DFT results

compound & symmetry & method & modulus of rigidity [GPa] & tensile modulus [GPa] & Poisson's ratio ν & calculated density [g/cc] & bulk modulus −V(∂P/∂V) [GPa] & Ranganathan–Ostoja-Starzewski anisotropy index \\
\hline
Ir5Co4 & #139 & DFT (r2SCAN) & 137 & 351 & 0.28 & 17 & 262 & 0.40 \\
1T-TiSeS & P3m1 & r²SCAN+rVV10 & 26.6 & 65.0 & 0.22 & 4.25 & 32.3 & 3.1 \\
TiNiPd & C2/m & DFT (r2SCAN) & 58.3 & 158 & 0.36 & 8.62 & 181 & 0.88 \\
ZnPd3Zr2 & #99 & DFT (r2SCAN) & 47.3 & 128 & 0.36 & 9.16 & 149 & 2.5 \\
Sr3Mg4Si4 & Immm & DFT (r2SCAN) & 43.0 & 101 & 0.17 & 3.00 & 50.8 & 0.14 \\
GeSb4S7 & P21/m & r²SCAN+rVV10 & 16.6 & 41.7 & 0.25 & 4.46 & 24.9 & 1.5 \\
IrCo3La2Si4 & #115 & DFT (r2SCAN) & 85.9 & 210 & 0.22 & 7.62 & 122 & 0.67 \\
CuPdNb2 & #123 & DFT (r2SCAN) & 54.3 & 149 & 0.37 & 9.55 & 188 & 10 \\